Calculated properties

| formula | case | functional | largest Cl-In-N angle [degrees] | N-In-N angle [degrees] |
|---|---|---|---|---|
| gaseous InCl2(iPr-amd)⁻ | doublet, anion of: dichloro(N,N'-diisopropylacetamidinato)indium | ωB97X-D3(BJ) | 146 | 57 |